Computed values

* a free-standing (010) film of 6 cation layers cut from polar orthorhombic (Pca21) Hf0.5Zr0.5O2, polar axis c, Hf and Zr in alternate planes, with 2 × (O replaced by NH) on each face per 27 Å² cell: PBEsol on r2SCAN+rVV10 geometries (remark: not checked against measurements) surface energy (mean of both faces, relative to the crystal and free NH3 and H2O at 0 K) 2.75 J/m2, energy relative to the bulk monoclinic (P21/c) phase and free NH3 and H2O at 0 K 814.8 meV per cation, energy of the crystal that it was cut from relative to the bulk monoclinic (P21/c) phase 55.2 meV per cation, energy change from the bare film (per O replaced by NH, taking up NH3 and giving off H2O, negative if favorable) 0.783 eV